DFT results

amorphous In-Ga-Zn oxide (In:Ga:Zn = 1:1:2), O atom (of a hydroxyl; neighbours Zn at 2.14 Å (which has 5 O), In at 2.18 Å (6 O), In at 2.37 Å (6 O); H at 0.967 Å; 0.97 Å from the defect) at interstitial H (charge +1; as a hydroxyl; nearest metals Zn at 2.5 Å, Zn at 2.6 Å, In at 2.7 Å, In at 2.8 Å and Ga at 2.9 Å); LAK ΔSCF on r2SCAN geometries (remark: a learned potential made the glass; includes a lasting rearrangement of the glass; without the cell's charged background, about 0.2 eV higher per unit of positive charge); core-level O 1s binding-energy shift (relative to its element's mean in the defect-free film) 1.67 eV
the aqueous conversion of [Ce(C5H7O2)(OH)(H2O)5]⁺ (dodecahedral, doublet, ligand bound by 2 carbonyl O) to [Ce(C5H7O2)(OH)(H2O)4]⁺ (pentagonal bipyramidal, doublet, ligand bound by 2 carbonyl O), balanced by liquid water; ligand, in any protonation state: acetylacetonate; PBE0-D3(BJ)/SMD//B3LYP-D4 with no outer waters (remark: not checked against measurements); standard Gibbs energy change at 25 °C -7.6 kJ/mol
zinc-blende GaAs (space group F-43m), interstitial Ti, in its lowest form at each charge; HSE06; relaxation volume (charge +1, Fermi level at the valence band top) 12.5 Å³; relaxation volume (charge +1, Fermi level at the conduction band bottom) 31.3 Å³; slope of the formation energy with tensile biaxial strain in the (001) plane (charge +1, Fermi level at the valence band top) -65 meV/%; slope of the formation energy with tensile strain under uniaxial stress along [110] (charge +1, Fermi level at the valence band top) -32 meV/%
O(2×2)/Ru(0001) surface with hcp-site O at 1/4 ML coverage, O atom (in CO; bonded to C) of the adsorbed product of the step Ru(dmbd)(CO)3 → Ru(dmbd)(CO)2* + CO* (dmbd = 2,3-dimethylbutadiene), adsorption density 0.99 nm⁻²; PBEsol ΔSCF on r2SCAN+rVV10 geometries (remark: not checked against measurements; the product may have lower forms); core-level O 1s binding-energy shift (relative to O bonded to C in gaseous Ru(dmbd)(CO)3, after adding the adsorbate-free surface's work function) -1.90 eV